DFT results

triclinic CuIn2S3Se (P1) by r2SCAN meta-GGA => vibrational contribution to the free energy at 50 K 31 meV atom⁻¹, vibrational contribution to the free energy at 100 K 26 meV atom⁻¹, vibrational contribution to the free energy at 200 K 5 meV atom⁻¹, vibrational contribution to the free energy at 298 K -27 meV atom⁻¹, vibrational contribution to the free energy at 600 K -167 meV atom⁻¹, vibrational contribution to the free energy at 1000 K -412 meV atom⁻¹
tetragonal AgAlHg2S4 (I-42m) by r2SCAN meta-GGA => largest component of the Pockels tensor 13.0 pm/V, max. electro-optic FOM (n³r) 237 pm/V, largest n³r divided by the dielectric constant along the field 14.1 pm/V
rhombohedral pyrochlore La3O14Sb3Zn2, free holes by r2SCAN + SOC => Seebeck coefficient (1e+18 cm⁻³ doping, 900 K) 776 μV/K, Seebeck coefficient (1e+19 cm⁻³ doping, 900 K) 578 μV/K, Seebeck coefficient (1e+20 cm⁻³ doping, 900 K) 380 μV/K, Seebeck coefficient (1e+21 cm⁻³ doping, 900 K) 184 μV/K
orthorhombic ordered Hg0.5Cd0.5S (Pna2_1), free holes by HSE06 + SOC => maximum PF/τ at 300 K 9.9 ×10¹⁰ W/(m K² s), maximum PF/τ at 600 K 29 ×10¹⁰ W/(m K² s), maximum PF/τ at 900 K 48 ×10¹⁰ W/(m K² s)
Mg2ZnWN4 (I-42m) by r2SCAN meta-GGA => band center of the strongest IR absorption 715 cm^-1, intensity of the strongest IR band 3825 km/mol, total infrared intensity 7871 km/mol, largest ωLO among the polar modes 848 cm^-1
tetragonal AsIn2Pt8 (P4/mmm), XPS As 3d signal, reference: arsenic, in space group 166 by r2SCAN meta-GGA => Fermi-referenced EB 41.75 eV, BE shift 0.05 eV, core-level shift excluding final-state screening 0.21 eV, screening contribution to ΔEB -0.16 eV
tetragonal BiCrO6Ti (P4_2nm) by r2SCAN+U => one-dimensional rms displacement of Bi atoms at 298 K 0.058 Å, one-dimensional rms displacement of Cr atoms at 298 K 0.056 Å, one-dimensional rms displacement of Ti atoms at 298 K 0.066 Å, one-dimensional rms displacement of O atoms at 298 K 0.075 Å
monoclinic calcium metavanadate (C2/m), calculated at 300 K by r2SCAN meta-GGA => frequency below which phonons contribute 50% of κL 78 cm^-1, frequency below which phonons contribute 90% of κL 383 cm^-1